Simulation summary

Calculations on Ti2CN (#65) with r²SCAN yield a volume of 9.8 Å³/atom.
With PBE0@PBE, we obtain for BaPbF4 (#166) (fixed SrPbF4 cell) a computed band gap of 6.67 eV.
Calculations on MnSe (#166) ((0001) in-plane biaxial strain of +0.75%) with PET-OMat-S (machine-learned potential) yield an energy relative to the unstrained cell of 0.634 meV/atom and a mean in-plane stress, positive in tension of 0.692 GPa.
With HSE06, we obtain for HfSi2N4 (#160) (fixed GeSi2N4 cell) a computed smallest direct gap of 3.628 eV.
With PBEsol, we obtain for CoZnO2 (#156) (ordering with P3m1 symmetry, 33% of pairs unlike) a volume of 11.5 Å³/atom.
With LDA, we obtain for V2Pt3SSe9 (P3m1) a net moment of 0.16 μB/atom.
Calculations on TiW (Cmmm) with r²SCAN yield a lowest optical phonon at the zone centre (negative if imaginary) of 149.5 cm⁻¹.
Calculations on PbFCl-type ZrOS with PBE0 yield a computed smallest direct gap of 2.236 eV.